DFT results

Compound & Symmetry & System & Theory & Average DOS within approximately ±0.4 eV of the Fermi level [states/eV per atom] \\
\hline
HfTi3Se5O3 & Pmm2 & at 6 GPa & GGA-PBEsol & 0.246 \\